Compound & Space group & Case & Method & Result \\
\hline
InPtTi & P-62m, no. 189 & - & r²SCAN & stiffness matrix element C13 114.0 GPa; stiffness matrix element C33 166.4 GPa; stiffness matrix element C44 68.76 GPa; largest on-site spin moment 0.435 Bohr magnetons; νH 0.327; isotropic aggregate VP 4.517 km s⁻¹ \\
Ta3Zr2Si4 (010) surface & P21/c, no. 14 & film thickness 13.6 Å & vdW-DF3-opt1 & electron work function 3.89 eV \\
Ir6MoV & P-6m2, no. 187 & neutral Ir-site vacancy (site 1 of 2), periodic cell with 24 atoms & HSE06 & DOS within ~0.4 eV of EF 0.386 states/eV per atom \\
InK3Br4 & I4/mmm, no. 139 & - & PBEsol & mean high-frequency relative permittivity 3.579; long-wavelength index of refraction (isotropic average) 1.892 \\